compound; system; functional; remark; result
bare Ru(0001) slab; "reaction RuO4 → RuO3* + O* at a full inhibitor layer of thiophene (bound by thiophene → C4H4S*; 2.5 per nm²), surface cell area 1.57 nm², p = 10 Pa"; transition-state theory on rev-vdW-DF2//r2SCAN+rVV10; "not checked against measurements; an unconfirmed saddle; other bonds change too; with estimated vibrations"; common logarithm of the rate coefficient for the reverse process (per second) at 250 °C 4.5
bare Mo(110); "reaction Ta(NMe2)5 → TaC8H23N4* + C2H6N* + H* (in which further bonds part too; Ta(NMe2)5 = pentakis(dimethylamido)tantalum), 1.12 nm² cell, gas at 10 Pa"; transition-state theory on rev-vdW-DF2//r2SCAN+rVV10; "this method missed its lab check on sticking probabilities; a lower path may exist; other bonds change too"; "common logarithm of the rate coefficient for the reverse process (per second) at 250 °C -9.2; log10 of the reactive sticking probability at 250 °C 0.0"
amorphous HfO2 with 6.7 OH per nm²; reaction O-H* + Hf(MeCp)2Me2 → O-Hf(MeCp)2Me* + CH4 (Hf(MeCp)2Me2 = dimethylbis(methylcyclopentadienyl)hafnium), 1.19 nm² cell, gas at 10 Pa; transition-state theory on HSE06-D3(BJ)//r2SCAN+rVV10; "r2SCAN+rVV10 missed its lab check on sticking probabilities; a higher saddle may lie on the way; an approximate top, which may be no true saddle; one patch of a glass that a learned potential made"; "common logarithm of the rate coefficient for the reverse process (per second) at 250 °C -10.9; log10 of the reactive sticking probability at 250 °C -1.5"
bare (100) face of TiN; "reaction MoCl5 → MoCl4* + Cl* at a full inhibitor layer of butylphosphonic acid (bound by BuPO3H2 → PC4H10O3* + ½ H2; 5.6 per nm²), less one molecule per cell,, surface cell area 1.78 nm², p = 10 Pa"; transition-state theory on rev-vdW-DF2//r2SCAN+rVV10; "not checked against measurements; a product has no bond to the surface, and might desorb; an unconfirmed saddle; each molecule is taken to wait as the bound ion; with estimated vibrations"; common logarithm of the rate coefficient for the reverse process (per second) at 400 °C 5.0
bare W(110) slab; "reaction Hf(NMe2)4 → C8H23HfN4* + H* (by C-H scission; Hf(NMe2)4 = tetrakis(dimethylamido)hafnium) at a full inhibitor layer of ethanol (bound by EtOH → C2H5O* + ½ H2; 6.7 per nm²), less one molecule per cell,, surface cell area 1.48 nm², p = 10 Pa"; transition-state theory on rev-vdW-DF2//r2SCAN+rVV10; "not checked against measurements; the reference layer relaxed to a lower form; with estimated vibrations"; "common logarithm of the rate coefficient for the reverse process (per second) at 250 °C 12.2; log10 of the reactive sticking probability at 250 °C -18.4"
a-SiO2 with a surface OH coverage of 4.1 per nm²; reaction O-H* + HfCp2Cl2 → O-Hf(C5H5)2Cl* + HCl (HfCp2Cl2 = dichlorobis(cyclopentadienyl)hafnium), surface cell area 1.45 nm², p = 10 Pa; transition-state theory on rev-vdW-DF2//r2SCAN+rVV10; "this method missed its lab check on sticking probabilities; a lower path may exist; one patch of a glass that a learned potential made; the slab has a lower form"; "common logarithm of the rate coefficient for the reverse process (per second) at 250 °C 10.1; log10 of the reactive sticking probability at 250 °C -4.5"
a-Si3N4 surface bearing 4.3 NH2 groups and 4.3 NH groups per nm²; reaction N-H* + Mo(NMe2)4 → N-Mo(NMe2)3* + HNMe2 (Mo(NMe2)4 = tetrakis(dimethylamido)molybdenum), surface cell area 1.16 nm², p = 10 Pa; transition-state theory on optB88-vdW//r2SCAN+rVV10; "r2SCAN+rVV10 missed its lab check on sticking probabilities; a structure isn't fully relaxed; its edge-sharing tetrahedra may be unusually reactive; one patch of a glass that a learned potential made; the slab has a lower form"; common logarithm of the rate coefficient for the reverse process (per second) at 250 °C 12.2
bare Co(0001) slab; "reaction C2H3O2* → C2H3O* + O* at a full inhibitor layer of acetic acid (bound by AcOH → C2H3O2* + ½ H2; 6.8 per nm²), simulation cell cross-section 1.47 nm²"; transition-state theory on optB88-vdW//r2SCAN+rVV10; "r2SCAN+rVV10 missed its lab check on layers' densities and losses; other bonds change too; the products may lie far above their lowest places"; common logarithm of the rate coefficient for the reverse process (per second) at 250 °C 12.9
AlN(0001) with θ(NH2) = 0.75 and θ(NH3) = 0.25 on top-layer Al, holding the chemisorbed fragment from N-H* + MoF6 → N-MoF5* + HF; reaction MoF5* + H2 → MoHF4* + HF, surface cell area 1.00 nm², p = 10 Pa; transition-state theory on r2SCAN+rVV10; "not checked against measurements; a lower path may exist; the adsorbed by-product has given its proton to another atom; the polar slab has an unscreened field; the precursor's own reaction is doubtful; the reference surface relaxed to a lower form"; common logarithm of the rate coefficient for the reverse process (per second) at 250 °C 9.9
amorphous WO3 with 4.1 OH per nm² (a model of tungsten's native oxide); reaction RuO4 → RuO4 (which only trades O with the surface, and is left with no bond to it), 1.46 nm² cell, gas at 10 Pa; transition-state theory on optB88-vdW//r2SCAN+rVV10; "r2SCAN+rVV10 missed its lab check on sticking probabilities; a product has no bond to the surface, and might desorb; one patch of a glass that a learned potential made; the saddle covers only part of the step; the saddle may be that of another motion"; common logarithm of the rate coefficient for the reverse process (per second) at 250 °C 1.7
bare Cu(111); "reaction [C5H7O2]* + HfCp(NMe2)3 → NMe2* + [C5H7O2]Hf(C5H5)(NMe2)2* (HfCp(NMe2)3 = (cyclopentadienyl)tris(dimethylamido)hafnium) at a full inhibitor layer of acetylacetone (enol) (bound by Hacac → C5H7O2* + ½ H2; 2.7 per nm²), less one molecule per cell,, 1.48 nm² cell, gas at 10 Pa"; transition-state theory on optB88-vdW//r2SCAN+rVV10; "not checked against measurements; a product has no bond to the surface, and might desorb; an unconfirmed saddle; with estimated vibrations"; common logarithm of the rate coefficient for the reverse process (per second) at 250 °C -2.2
Si(100)-(2×1), with one H on each dimer atom; reaction Si-H* + Mo(PhEt)2 → Si-Mo(PhEt)(PhEt·H)* (Mo(PhEt)2 = bis(ethylbenzene)molybdenum), 1.18 nm² cell, gas at 10 Pa; transition-state theory on HSE06-D3(BJ)//r2SCAN+rVV10; "r2SCAN+rVV10 missed its lab check on sticking probabilities; a lower path may exist; crowded by its periodic images; the saddle may be that of another motion"; common logarithm of the rate coefficient for the reverse process (per second) at 250 °C 6.7
clean C54-TiSi2(001) surface; "reaction [C4H9O3P]H* + Hf(NMe2)4 → [C4H9O3P]Hf(NMe2)3* + HNMe2 (Hf(NMe2)4 = tetrakis(dimethylamido)hafnium) at a full inhibitor layer of butylphosphonic acid (bound by BuPO3H2 → PC4H10O3* + H*; 3.8 per nm²), less one molecule per cell,, surface cell area 1.57 nm², p = 10 Pa"; transition-state theory on rev-vdW-DF2//r2SCAN+rVV10; "not checked against measurements; a chelated product may be lower; from a constrained structure, not a true saddle; the slab has a lower form; the true top may be higher; with estimated vibrations"; common logarithm of the rate coefficient for the reverse process (per second) at 250 °C -0.2
a-Al2O3 with a surface OH coverage of 7.2 per nm²; reaction B2H6 → B2H6* (in which its B-H bond parts), surface cell area 1.11 nm², p = 10 Pa; transition-state theory on rev-vdW-DF2//r2SCAN+rVV10; "this method missed its lab check on sticking probabilities; one patch of a glass that a learned potential made; other bonds change too; the slab has a lower form; with estimated vibrations"; common logarithm of the rate coefficient for the reverse process (per second) at 250 °C 4.8
a-TiO2 with a surface OH coverage of 4.1 per nm²; "reaction O-[C3H9Si]* + HfCl4 → O-HfCl3* + [C3H9Si]Cl at a full inhibitor layer of (dimethylamino)trimethylsilane (bound by SiMe3(NMe2) + H* → SiC3H9* + C2H7N; 3.4 per nm²), surface cell area 1.46 nm², p = 10 Pa"; transition-state theory on r2SCAN+rVV10; "not checked against measurements; from a constrained structure, not a true saddle; includes a rearrangement of the surface; one patch of a glass that a learned potential made; the top may be a constrained point on the way into the layer; with estimated vibrations"; common logarithm of the rate coefficient for the reverse process (per second) at 250 °C 1.0